Simulation summary

DFT-LDA predicts that PbGe (lead germanide) [F-43m, No. 216] has a DOS within ~0.2 eV of EF of 0.166 states/eV per atom and an average Fermi velocity of 8.398 10⁵ m/s. DFT (PBE) predicts that the Au-Cu compound AuCu4 [R-3m, No. 166] has a DOS within ~0.2 eV of EF of 0.320 states/eV per atom. DFT (PBE) predicts that a sheet of NiSe (nickel selenide) has a DOS within ~0.2 eV of EF of 1.326 states/eV per atom, a spin polarization near the Fermi level of -27.34 % and a largest on-site spin moment of 0.594 Bohr magnetons. DFT (PBE) gives Co2Pd2Si3Ge [Pm, No. 6] a DOS within ~0.2 eV of EF of 0.365 states/eV per atom. optB88-vdW gives TiNbO4 (titanium niobium oxide) [P-4m2, No. 115] a DOS within ~0.2 eV of EF of 0.707 states/eV per atom, a spin polarization near the Fermi level of 84.43 % and a largest on-site spin moment of 0.485 Bohr magnetons. DFT (PBE) gives KTiOTe [Pmm2] a DOS within ~0.2 eV of EF of 0.595 states/eV per atom, an average Fermi velocity of 1.878 10⁵ m/s, a spin polarization near the Fermi level of 81.18 % and a largest on-site spin moment of 0.904 Bohr magnetons. DFT (PBEsol) gives C15 CaPt2 a DOS within ~0.2 eV of EF of 0.709 states/eV per atom. LAK predicts that ordered Zr0.5Ti0.5Pb [Pmma, No. 51] (under uniaxial strain of +1% in the [100] direction) has a DOS within ~0.2 eV of EF of 0.380 states/eV per atom.